We ran r2SCAN+U on Ca1 La2 O6 V1 (No. 14) and found that its electrons per atom (filled shells, La 5d) is 1.2, its band centre from the valence band top (filled shells, La 5d) is -3.73 eV, its electrons per atom (filled shells, La 4f) is 0.2, its band centre from the valence band top (filled shells, La 4f) is -2.83 eV, its electrons per atom (filled shells, V 3d) is 2.9 and its band centre from the valence band top (filled shells, V 3d) is -3.55 eV.
We ran DFT-r2SCAN on Ca2CoGa6 (P-3m1) and found that its resistivity times mean free path along worst axis is 21.2 ×10⁻¹⁶ Ω m².
We ran DFT-r2SCAN on YCr2SiC (Cmcm) and found that its resistivity times mean free path along worst axis is 31.9 ×10⁻¹⁶ Ω m².
We ran DFT-r2SCAN on Ca3 Ir4 Si4 (No. 217) and found that its bulk modulus is 145 GPa.
We ran DFT-r2SCAN on Al5 Ni3 Y2 (No. 36) and found that its states at the Fermi level is 0.45 per eV per atom.
We ran DFT-r2SCAN on Am1 Ba2 K3 O6 (No. 12) and found that its electron mass (at 11° from [101]) is 4.4 m_e, its electron mass (at 11° from [10−1]) is 5.8 m_e and its electron mass (along b) is 9.1 m_e.
When Ag2CrO2(PO4) (C2/m) is calculated with r2SCAN+U, the nearest neighbours (P–O) is 1.53 Å, the nearest neighbours (Cr–O) is 1.59 Å and the nearest neighbours (Ag–O) is 2.21 Å.
When Sc2(SeO3)3 (P63/m) is calculated with DFT-r2SCAN, the mean Bader charge (Sc) is 2.17 e, the mean Bader charge (Se) is 2.14 e and the mean Bader charge (O) is -1.20 e.
When Co1 Ga5 Lu1 (No. 123) is calculated with DFT-r2SCAN, the field gradient Vzz (Lu) is -2.44 ×10²¹ V/m², the field gradient's asymmetry (Lu) is 0.00, the quadrupole coupling size (Lu) is 206 MHz, the highest NQR line (Lu) is 44.2 MHz, the field gradient Vzz (Co) is -0.20 ×10²¹ V/m² and the field gradient's asymmetry (Co) is 0.00.
We ran DFT-r2SCAN on Hf6AuIn (Pm-3) and found that its field gradient Vzz (Hf) is 18.4 ×10²¹ V/m², its field gradient's asymmetry (Hf) is 0.53, its quadrupole coupling size (Hf) is 1501 MHz, its highest NQR line (Hf) is 312 MHz, its field gradient Vzz (Au) is 0.00 ×10²¹ V/m² and its field gradient Vzz (In) is 0.00 ×10²¹ V/m².
We ran DFT-r2SCAN on Mg1 P1 Rh2 (No. 62) and found that its states at the Fermi level is 0.37 per eV per atom.
When At1 K3 O6 Rb2 (No. 12) is calculated with DFT-r2SCAN, the nearest neighbours (At–O) is 2.01 Å, the nearest neighbours (K–O) is 2.64 Å and the nearest neighbours (Rb–O) is 2.80 Å.
We ran DFT-r2SCAN on Fe9 Si2 Zn1 (No. 139) and found that its unscreened plasma energy of free electrons is 5.31 eV, its lowest plasmon is 18.54 eV, its sunlight absorbed by an opaque piece is 39 %, its daylight through a 10 nm film is 21 %, its width of hyperbolic range is 0.00 eV and its mean interband ε2 from 800 to 2500 nm is 28.
When Y2NiPdO6 (C2/m) is calculated with r2SCAN+U, the mean spins with what they induce (Ni) is 2 μB.
When Br2 Hg3 Sb2 (No. 2) is calculated with r2SCAN+rVV10, the electron mass (at 8° from [1−10]) is 0.046 m_e, the electron mass (at 11° from [110]) is 0.81 m_e and the electron mass (normal to the ab plane) is 3.1 m_e.
We ran DFT-r2SCAN on Au1 In1 N2 Ti4 (No. 187) and found that its energy of formation is -1.22 eV/atom.